First-principles data

SrCd2Sb2 [P-3m1], temperature: 300 | scattering in proportion to the density of states in r2SCAN with spin-orbit coupling | Seebeck coefficient S at 300 K and zero doping for a scattering rate proportional to the density of states: 43 uV/K